## NiAl (nickel monoaluminide) (No. 123), on the lattice of TiAl
DFT-LDA results
remark: without LO-TO splitting
highest Γ-point phonon frequency: 106 cm^-1

## TiAgGa2 (I-4m2)
PET-OMat-S (machine-learned potential) results
remark: without LO-TO splitting
highest Γ-point phonon frequency: 227 cm^-1